Computed values

| formula | system | functional | remark | result |
|---|---|---|---|---|
| the gas-phase reaction SiMe(OMe)3 → SiHMe(OMe)2 + HCHO | - | CCSD(T)//PBE0-D3(BJ) | not checked against measurements | reaction enthalpy at 298 K 203.8 kJ/mol |
| Lu-doped rocksalt Ga0.75Sc0.25N with 16.7% of the cation sites substituted | zero stress, one Ga28Sc12Lu8N48 special quasirandom structure (SQS) | DFT-LDA | the same calculation in HSE06 missed its lab check | theoretical band gap (counting any defect levels) 1.22 eV |
| beta-silicon carbide | Bi_Si defect, +1 charge state, 1 × 10²⁰ defects per cm³, excluding phonon scattering by free carriers | HSE06 (partly with r²SCAN force constants) + T-matrix and Boltzmann transport | the same calculation in r2SCAN missed its lab check on dopants that give free carriers; the defect's scattering is probably a little low; from a small supercell, whose images affect the defect strongly | lattice thermal conductivity at 300 K (free paths limited by boundaries to 20 nm) 31.8 W/(m K); lattice thermal conductivity at 300 K (free paths limited by boundaries to 100 nm) 71.0 W/(m K); lattice thermal conductivity at 300 K (free paths limited by boundaries to 1000 nm) 109 W/(m K) |
| Σ67 (337)[1-10] symmetric tilt grain boundary in diamond-cubic Ge | - | DFT (PBEsol) | not checked against measurements; a lower structure may exist; may depend on the cell's size | grain boundary energy 0.483 J/m² |